Calculated properties

bixbyite In2O3 in Ia-3, Ir on In's site, charge +3, spin 3/2, on the In site with 6 O at a mean 2.18 Å, about S6 symmetry, nucleus: In with 6 O at 2.09 to 2.38 Å, 3.4 Å from the atom with the most spin, mean of 6 alike; PBEsol on HSE06 geometries (remark: the sign means little, as η is near 1); ¹¹⁵In nuclear quadrupole coupling constant 191 MHz